First-principles data

Within HISS, Na2Al2As3 [P2_1/c, no. 14] ((010)-plane biaxial strain: +2.4%, cell clamped out of plane) is found to have a computed minimum direct band gap of 2.178 eV.